Calculated properties

According to HSE06 hybrid DFT, a neutral La vacancy (14-fold site) in La3GeN [C2/m, No. 12] (30-atom simulation cell) has a density of states within about 0.4 eV of the Fermi level of 0.560 states/eV per atom.
According to r2SCAN meta-GGA, B20 manganese silicide(001) surface [P213, No. 198] (8.9 Å thick) (remark: doubtful) has a work function of 4.44 eV.
At the r2SCAN meta-GGA level, intermetallic Mn2RhGa [F-43m, No. 216] (remark: not the ground state) shows a density of states within about 0.4 eV of the Fermi level of 0.286 states/eV per atom, a spin polarisation near the Fermi level of 38.65 % and a largest spin moment on one atom of 3.985 μB.
At the TM level, Pt incorporated on the Cu sublattice in SrCu2O4 (strontium copper oxide) [I41/a, No. 88] (1 of 8 replaced) (remark: doubtful: it includes the strain energy of another functional's geometry) shows a substitution energy of 0.20 eV.
At the HSEsol level, intermetallic YNi4GaAl2(10-10) surface [R-3m, No. 166] (4.6 Å thick) (remark: doubtful: it includes the strain energy of another functional's geometry) shows a surface energy of 1.82 J/m2.
At the r2SCAN+D3(BJ) level, a 2D sheet of InGaSeTe [P3m1, No. 156] (2 ML) (remark: doubtful) shows an electron affinity of 4.93 eV.
According to DFT-LDA, intermetallic Nb2W6Mo3(110) surface [C2/m, No. 12] (8.8 Å thick) (remark: doubtful: it includes the strain energy of another functional's geometry) has a surface energy of 3.53 J/m2.
According to r2SCAN+D3(BJ), MgZn4O5 [Immm] has a volume of 9.5 Å³/atom.
According to HSE06 hybrid DFT, ordered Sn0.5Si2.5N4 [F-43m, No. 216] has a density of 4.911 g/cm³, a mean distance to the nearest neighbour of 1.847 Å, a lattice constant a of 7.948 Å, a mean distance from Si to its 4 nearest neighbours of 1.862 Å and a mean distance from Sn to its 4 nearest neighbours of 1.956 Å.
According to PET-MAD-S 1.6 (machine-learned potential), P substituting for Te in Cu2ZnSnSe3Te [Cm] (1 in 4) has a substitution energy of 0.43 eV.
At the DFT (PBEsol) level, O incorporated on the N sublattice in inverse perovskite Sm3InN (1 of 8 replaced) shows a lattice constant a of 4.912 Å, a mean distance from the doped site to its 6 nearest neighbours of 2.486 Å and a change in volume per atom of 0.004 %.
According to r2SCAN meta-GGA, Mn substituting for Cu in CuAlTe2 [I-42d] (1 in 8) has a lattice constant a of 6.077 Å, a lattice constant c of 12.02 Å, a mean distance from the doped site to its 4 nearest neighbours of 2.668 Å and a change in volume per atom of 1.257 %.
At the DFT (PBEsol) level, intermetallic Pd5Ag4Zn(110) surface [P4/mmm, No. 123] (8.0 Å thick) shows a calculated band gap of 0.00 eV.
According to DFT (PBEsol), a neutral As vacancy in AlB2P2As [Cmc21, No. 36] (relative to the pure elements, supercell of 72 atoms) (remark: doubtful: it relaxed to a cell whose proportions differ from the given one's by over 8%) has a formation energy of 2.46 eV.
At the DFT (PBEsol) level, Rh incorporated on the Zn sublattice in ilmenite-type zinc metagermanate [R-3, No. 148] (1 of 8 replaced) shows a net spin moment of the cell of 0.926 μB and a largest spin moment on one atom of 0.595 μB.
At the PBEsol+DMFT level, a neutral Pt vacancy in IrCo6Pt [Pmmm] (32-atom cell) shows a largest lasting moment of a d shell in the paramagnet of 0.979 μB and a largest instantaneous moment of a d shell of 1.675 μB.
According to DFT-LDA, Ti2Ag [P2/m] (remark: doubtful) has a magnetic moment of 0.00 μB/atom.
At the optB88-vdW level, W incorporated on the Nb sublattice in A15 Nb3Rh (16.7% W doping) shows a density of states within about 0.4 eV of the Fermi level of 1.008 states/eV per atom.
According to DFT (PBEsol), the (11-20) surface of VMo3Ga2C2 [P3m1] (6.0 Å film) (remark: doubtful: the average over energy may be far from the value at the Fermi level itself, and can even change the other way) has a density of states within about 0.2 eV of the Fermi level of 0.899 states/eV per atom.
At the HSE06 hybrid DFT level, the (001) facet of TaCo2B4 (tantalum cobalt boride) [Immm, No. 71] (18.5 Å thick) shows a work function of 5.26 eV.
At the HSE06 hybrid DFT level, P incorporated on the O sublattice in LuSb2O4Cl [P4/mmm, No. 123] (1 of 16 replaced) (remark: doubtful: the cells may differ in a second way, such as a distortion that only some of them made, so their differences needn't come from the stated change) shows a calculated widest gap near the Fermi level of 1.487 eV and a calculated gap between filled and empty levels of 1.487 eV.
At the r2SCAN meta-GGA level, intermetallic ZrZnGa2 [P4/mmm, No. 123] shows a lattice constant a of 4.067 Å and a lattice constant c of 3.995 Å.
According to r2SCAN meta-GGA, the (010) surface of Ba3IrO6 [C2/m] (12.0 Å film) (remark: not the ground state) has a mean distance to the nearest neighbour of 2.140 Å, a distance between the film's outermost nuclei of 11.27 Å and a shortest distance between two atoms of 1.853 Å.
At the TASK level, RbNbI6 (rubidium niobium iodide) [R-3, No. 148] (remark: doubtful) shows an electron effective mass of 1.30 m_e.
According to HISS, the (100) facet of CsRbPdSe2 (cesium rubidium palladium selenide) [Imm2, No. 44] (7.6 Å thick) has an electron affinity of 1.86 eV.
At the DFT (PBEsol) level, Se incorporated on the Cd sublattice in chalcopyrite cadmium tin diarsenide [I-42d, No. 122] (1 of 8 replaced) (remark: doubtful) shows a net spin moment of the cell of 0.250 μB and a largest spin moment on one atom of 0.039 μB.
At the HSE06 hybrid DFT level, In4Al2P3Sb2As [R3, No. 146] (remark: doubtful: it includes the strain energy of another functional's geometry) shows a formation energy of -0.29 eV/atom.
According to optB88-vdW, a neutral P vacancy (site 7 of 7) in GaAl7P7As [Cm] (32-atom cell, from the pure elements) (remark: doubtful: it includes the strain energy of another functional's geometry) has a formation energy of 3.63 eV.
At the r2SCAN+D3(BJ) level, a 2D sheet of Ta3WSe8 (tantalum tungsten selenide) [Cm, No. 8] (2 ML) shows a mean distance to the nearest neighbour of 2.560 Å, a height between the outermost atoms of 9.831 Å and a mean spacing of the layers of 6.449 Å.
At the HSE06 hybrid DFT level, the (11-20) surface of BaSrPtZn [R3m] (4.4 Å film) shows a work function of 2.48 eV.
According to HSE06 hybrid DFT, a neutral Cu vacancy (next to 3 Sb) in Ca2Cu2AsSb [P-6m2, No. 187] (24-atom simulation cell) (remark: doubtful: the average over energy may be far from the value at the Fermi level itself, and can even change the other way) has a density of states within about 0.4 eV of the Fermi level of 0.100 states/eV per atom.
At the HSE03 level, a neutral Sn-on-Ag antisite in intermetallic AgSn2 [I4/mmm, No. 139] (27-atom simulation cell) shows a density of states within about 0.4 eV of the Fermi level of 0.371 states/eV per atom.